First-principles data

Compound; Space group; Functional; Atomic volume [Å^3/atom]
tetragonal Zn3BN3; P4/mmm, tetragonal; r2SCAN; 10.4